DFT results

| Crystal | System | Theory | Remark | Log10 of the forward rate constant in s⁻¹ (200 °C) | Log10 of the forward rate constant in s⁻¹ (300 °C) | Log10 of the forward rate constant in s⁻¹ (400 °C) |
|---|---|---|---|---|---|---|
| the reaction MoCpN(CO)* → MoCpN* + CO* on Mo(110) precovered with 10.7 O per nm² | 1.12 nm² cell | harmonic transition-state theory on RPBE//rev-vdW-DF2 | the layer rearranges into a higher form than its reference, and a lower one may exist; the layer has a lower arrangement that the search missed; the barrier may be far too high, as the path may not begin at the reactant's lowest pose | -1.5 | 1.1 | 2.9 |